Simulation summary

3C-SiC (space group No. 216), P–vacancy defect pair (P_Si–V_Si) by HSE06 (remark: P_Si–v_Si can rearrange into a lower defect; v_Si can rearrange into a lower defect) => E_bind (positive = bound) for Fermi level in the middle of the gap 0.32 eV, E_bind (positive = bound) for Fermi level at the conduction band minimum 0.90 eV, E_bind (positive = bound) for neutral defects 1.43 eV